{"compound": "gas-phase protolysis Ti(N(CH3)2)4 + (CH3)3CNH2 → Ti((CH3)3CNH)(N(CH3)2)3 + HN(CH3)2", "method": "ωB97X-D3(BJ)", "r(Ti–N) of the reacting bond in the first reactant [Å]": 1.90, "Mayer bond order in reactant 1 of the Ti–N bond involved in the reaction": 0.96, "Hirshfeld stockholder charge of the first reactant's titanium atom [e]": 0.51, "R_H–N (reacting bond in reactant 2) [Å]": 1.02, "Mayer bond index for the H-N bond that reacts in the second reactant": 0.99}
{"compound": "transition state of the gas-phase silylation Ti(N(CH3)2)2Cl2 + Si2H6 → Ti(N(CH3)2)(SiH3)Cl2 + SiH3N(CH3)2", "system": "singlet path", "method": "ωB97X-D3(BJ)", "breaking titanium–nitrogen bond distance [Å]": 2.11, "bond order (Mayer) of the Ti–N bond undergoing cleavage": 0.49, "d(Si–Si) of the breaking bond [Å]": 2.46, "Mayer bond order of the scissile Si–Si bond": 0.66, "Ti-Si distance (forming bond) [Å]": 2.85, "BO_Mayer(Ti–Si) of the forming bond": 0.41}
{"compound": "vapor-phase conversion of Ti(CH3)Cl3 to Ti(N(CH3)2)(CH3)Cl2 by protonolysis with HN(CH3)2 (byproduct HCl)", "method": "ωB97X-D3(BJ)", "length of the newly formed Ti–N bond in the first product [Å]": 1.83, "BO_Mayer(Ti–N) of the new bond in product 1": 1.17, "q_Ti (Hirshfeld, product 1) [e]": 0.47, "r_H–Cl (new bond in product 2) [Å]": 1.28, "Mayer bond order (MBO) of the newly formed H–Cl bond in the second product": 0.99}